First-principles data

According to r²SCAN, S bound to the Si vacancy in rhodium monosilicide [Pnma, orthorhombic] (S with 6 Rh and 2 Si neighbors) has a nearest S–Rh separation of 2.39 Å, a nearest S–Si separation of 2.75 Å and a S–vacancy distance (vacancy on the nearest ideal Si site) of 0.07 Å.